Calculated properties

Calculations on Ca3YPt8 intermetallic [R3m, no. 160] with r2SCAN yield a real part of the dielectric constant at a wavelength of 633 nm of -2.3 and an imaginary part of the dielectric function at 633 nm of 20.

Calculations on Ba2GeSi [Amm2, no. 38] with r2SCAN yield a real part of the dielectric constant at a wavelength of 633 nm of 13 and an imaginary part of the dielectric function at 633 nm of 9.3.

With r2SCAN, we obtain for La6Ag5 intermetallic [Immm, no. 71] a real part of the dielectric constant at a wavelength of 633 nm of -6.2 and an imaginary part of the dielectric function at 633 nm of 13.

Calculations on La2Rh2In [Immm] with r2SCAN yield a real part of the dielectric constant at a wavelength of 633 nm of 3.4 and an imaginary part of the dielectric function at 633 nm of 17.

Calculations on LaNi2Au intermetallic [Pmma, no. 51] with r2SCAN yield a real part of the dielectric constant at a wavelength of 633 nm of -1.6 and an imaginary part of the dielectric function at 633 nm of 19.

Calculations on ScMg8 intermetallic [I4/mmm, no. 139] with r2SCAN yield a real part of the dielectric constant at a wavelength of 633 nm of -23 and an imaginary part of the dielectric function at 633 nm of 20.

With r2SCAN, we obtain for Ca2AgAu intermetallic [Pmc21, no. 26] a real part of the dielectric constant at a wavelength of 633 nm of -7.0 and an imaginary part of the dielectric function at 633 nm of 8.7.

With r2SCAN, we obtain for Ba2Pt6InGa intermetallic [R-3m, no. 166] a real part of the dielectric constant at a wavelength of 633 nm of -2.3 and an imaginary part of the dielectric function at 633 nm of 16.

With r2SCAN, we obtain for Zr4Co3Rh [R-3m] a real part of the dielectric constant at a wavelength of 633 nm of 4.2 and an imaginary part of the dielectric function at 633 nm of 18.

Calculations on Ta2CAs [R3m, no. 160] with r2SCAN yield a real part of the dielectric constant at a wavelength of 633 nm of 4.4 and an imaginary part of the dielectric function at 633 nm of 15.

With r2SCAN, we obtain for cementite-type Ni3C a real part of the dielectric constant at a wavelength of 633 nm of -7.2 and an imaginary part of the dielectric function at 633 nm of 18.

With r2SCAN, we obtain for strontium platinum nitride (Sr4PtN) [C2/c, no. 15] a real part of the dielectric constant at a wavelength of 633 nm of 0.50 and an imaginary part of the dielectric function at 633 nm of 6.0.